DFT results

At the RPBE ΔSCF on r2SCAN+rVV10 geometries level, a surface Al atom (bonded to 6 Al, and to Cl and W of the adsorbate; 0.4 Å above the adsorbate-free surface's top heavy atom; one of 2 alike) beside intact adsorbed WCl5 on bare Al(111) (coverage 0.91 per nm²) (remark: its lab check passed, but had no case like this; may be in another magnetic state) shows a binding energy of the Al 2p3/2 photoemission line (zero at the Fermi level, calibrated using one measured line) of 72.77 eV and an Al 2p3/2 binding energy shift relative to the substrate peak of 0.13 eV.